| crystal | symmetry | functional | result |
|---|---|---|---|
| Cs₃Pr₂ErTe₆ | C2/m | r²SCAN+rVV10 | electron mass (along b) 0.42 m_e; electron mass (along a) 0.43 m_e; electron mass (normal to the ab plane) 0.64 m_e |
| BaCl₄ | P1̄ | r²SCAN+rVV10 | electron mass (at 11° from [1−1−1]) 1.2 m_e; electron mass (at 4° from [01−1]) 18 m_e; electron mass (at 20° from [111]) 46 m_e |